Simulation summary

crystal & case & functional & remark & Ea (from the adsorbed state) [eV] & energy of the transition state with respect to the infinitely separated reactants [eV] & reverse activation energy relative to the adsorbed products [eV] & overall energy barrier (largest increase from any state to a subsequent one, including desorption) [eV] \\
\hline
bare α-quartz SiO2(0001), closed by siloxane bridges & etch step (*O)SiF3 + HCl(g) → *OH + SiClF3(g) (HCl breaking the last Si-O back bond; once the site has reacted with 3 HF), 1.44 nm² cell & r2SCAN+rVV10 & this method missed its lab check on barriers & 1.31 & 1.08 & 1.08 & 1.31 \\